| Formula | Space group | Theory | Remark | Result |
|---|---|---|---|---|
| CsMg2Zn2P3 | Pmmm | r²SCAN | - | mean electron mass 0.31 m_e |
| LaHfGe3 | P6_3/mmc | r²SCAN | - | states at the Fermi level per eV per atom of its element (La 5d) 0.17; states at the Fermi level per eV per atom of its element (La 4f) 0.088; states at the Fermi level per eV per atom of its element (Hf 5d) 0.39; states at the Fermi level per eV per atom of its element (Ge 4s) 0.020; states at the Fermi level per eV per atom of its element (Ge 4p) 0.14 |
| RhTi3Se6 | R-3 | r²SCAN | - | electrons per atom (filled shells, Rh 4d) 8.1; band centre from the Fermi level (filled shells, Rh 4d) -2.81 eV; electrons per atom (filled shells, Ti 3d) 2.8; band centre from the Fermi level (filled shells, Ti 3d) -2.82 eV; electrons per atom (filled shells, Se 4p) 4.5; band centre from the Fermi level (filled shells, Se 4p) -3.83 eV |
| Sc4Sb3 | I-43d | r²SCAN | - | plasma frequency 1.00 eV; rms Fermi velocity 1.80 ×10⁵ m/s; resistivity times mean free path 96.5 ×10⁻¹⁶ Ω m²; spin polarisation of current 77 % |
| antifluorite K2ReBr6 | Fm-3m | r2SCAN+rVV10 shifted to the HSE06 gap | - | refractive index at long wavelengths 1.99; electronic permittivity 3.97; refractive index at 589 nm 2.10; onset of direct absorption at 1 per μm 3.03 eV; theoretical onset above band gap 0.52 eV; onset of direct absorption at 10 per μm 3.07 eV |
| YScCS | P6_3mc | r²SCAN | - | energy of formation -1.49 eV/atom |
| Mg3Pd3Ga | R-3m | r²SCAN | - | electrons per atom (filled shells, Pd 4d) 9.6; band centre from the Fermi level (filled shells, Pd 4d) -3.63 eV; electrons per atom (filled shells, Ga 4s) 1.3; band centre from the Fermi level (filled shells, Ga 4s) -6.98 eV; electrons per atom (filled shells, Ga 4p) 2.7; band centre from the Fermi level (filled shells, Ga 4p) -3.20 eV |
| CaZn5 | P6/mmm | r²SCAN | - | electrons per atom (filled shells, Zn 3d) 10; band centre from the Fermi level (filled shells, Zn 3d) -7.66 eV |
| Ba2InPuO6 | P-1 | r²SCAN | - | energy of formation -2.87 eV/atom |
| Li4Cu3AcF12 | Im-3 | r2SCAN+U | - | nearest neighbours (Cu–F) 1.98 Å; nearest neighbours (Li–F) 2.00 Å; nearest neighbours (Ac–F) 2.63 Å |
| Sc2Pd5Au | Pbam | r²SCAN | - | states at the Fermi level 0.22 per eV per atom |
| V7Cr | I4/mmm | r²SCAN | - | wavelength (dip in reflectance) 430 nm; reflectance (dip in reflectance) 51 % |
| Ni(VO)2(PO4)2 | P2_1/c | HSE06 | - | theoretical band gap 3.37 eV |
| Cs3TiF7 | P4/mbm | r²SCAN | - | bulk over shear modulus 2.39; longitudinal sound speed 3.04 km/s; transverse sound speed 1.58 km/s; mean sound speed 1.77 km/s; Debye temperature 193 K; minimum lattice thermal conductivity 0.46 W/(m K) |
| CaRh3Zn2 | P6/mmm | r²SCAN | - | interband ε2 (0.5 eV) 45; interband ε2 (0.75 eV) 93; interband ε2 (1 eV) 74; interband ε2 (1.25 eV) 42; interband ε2 (1.5 eV) 30; interband ε2 (2 eV) 19 |
| YRu2As2 | I4/mmm | r²SCAN | - | interband ε2 (0.5 eV) 25; interband ε2 (0.75 eV) 28; interband ε2 (1 eV) 23; interband ε2 (1.25 eV) 18; interband ε2 (1.5 eV) 14; interband ε2 (2 eV) 16 |
| Na2UF6 | P-3 | r2SCAN+U shifted to the HSE06 gap | - | refractive index at 589 nm (across c) 1.53; refractive index at 589 nm (along c) 1.55 |
| C32H24N2O8Rh2 | C2/m | r2SCAN+rVV10 | - | hole mass (along b) 0.85 m_e |
| ScZr3 | Pmmn | r²SCAN | - | theoretical band gap 0.00 eV |
| YRhF6 | R-3 | r²SCAN | - | elastic constant (C11) 35.4 GPa; elastic constant (C12) -7.7 GPa; elastic constant (C13) 19.4 GPa; elastic constant (C33) 63.9 GPa; elastic constant (C44) 37.9 GPa; elastic constant (C14) -17.3 GPa |
| Rb2RuCl4F2 | C2/m | r2SCAN+rVV10 | - | field gradient Vzz (Rb) -0.68 ×10²¹ V/m²; field gradient's asymmetry (Rb) 0.49; quadrupole coupling size (Rb) 2.21 MHz; highest NQR line (Rb) 1.15 MHz; field gradient Vzz (Ru) 16.5 ×10²¹ V/m²; field gradient's asymmetry (Ru) 0.06 |
| CaHAsO4·H2O | Pbcn | r2SCAN+rVV10 | - | electron mass (along b) 0.51 m_e; electron mass (along c) 0.52 m_e; electron mass (along a) 0.52 m_e |
| Lu2Co12P7 | P-6 | r²SCAN | - | electrons per atom (filled shells, Lu 5d) 2.6; electrons per atom (filled shells, Lu 4f) 14; band centre from the Fermi level (filled shells, Lu 4f) -4.63 eV; electrons per atom (filled shells, Co 3d) 7.9; band centre from the Fermi level (filled shells, Co 3d) -2.28 eV; electrons per atom (filled shells, P 3p) 3.7 |
| Sr4PdO6 | R-3c | r²SCAN | - | distance to the next valence band 0.19 eV |
| Nb4GeC2As | P-6m2 | r²SCAN | - | electrons per atom (filled shells, Nb 4d) 4.1; band centre from the Fermi level (filled shells, Nb 4d) -3.56 eV; electrons per atom (filled shells, Ge 4s) 1.3; band centre from the Fermi level (filled shells, Ge 4s) -8.98 eV; electrons per atom (filled shells, Ge 4p) 2.8; band centre from the Fermi level (filled shells, Ge 4p) -3.07 eV |
| Zr3Au2Zn | P4/mmm | r²SCAN | - | volume 19.5 Å³/atom |
| La4AuAl12 | Im-3m | r²SCAN | - | reflectance (450 nm) 62 %; reflectance (550 nm) 65 %; reflectance (633 nm) 62 %; reflectance (650 nm) 63 % |
| Pd5Pt4In4 | I4/m | r²SCAN | - | nearest neighbours (Pd–In) 2.71 Å; nearest neighbours (Pt–In) 2.77 Å |
| NiFe2Ti3(PO4)6 | P1 | r2SCAN+U shifted to the HSE06 gap | - | refractive index at 589 nm (at 59° from b) 1.91; refractive index at 589 nm (at 50° from c) 1.91; refractive index at 589 nm (at 33° from a) 1.97 |
| FeAsO4 (ferric arsenate) | Imma | r2SCAN+U | - | mean Bader charge (Fe) 2.02 e; mean Bader charge (As) 2.85 e; mean Bader charge (O) -1.22 e |
| ErFeB4 | Pbam | r²SCAN | - | mean Bader basin volume (Er) 12.5 Å³; mean Bader basin volume (Fe) 9.7 Å³; mean Bader basin volume (B) 8.5 Å³ |
| Ba2In4GaSn3 | P-4m2 | r²SCAN | elastically unstable | elastic constant (C11) 46.4 GPa; elastic constant (C12) 54.3 GPa; elastic constant (C13) 24.8 GPa; elastic constant (C33) 68.7 GPa; elastic constant (C44) 20.4 GPa; elastic constant (C66) 12.2 GPa |